First-principles data

Mg2Zn4S3Se3 in #6, neutral zinc interstitial (Zn(i)), 24-atom cell by hybrid DFT (HSE06) => largest shift of a host atom 0.399 Å